Simulation summary

[DFT (r2SCAN)] Cs3CuTiS4 in C2: ρ = 3.39 g/cc, decomposition energy (negative if stable) = 1 meV per atom, E_coh per atom = 3.90 eV/atom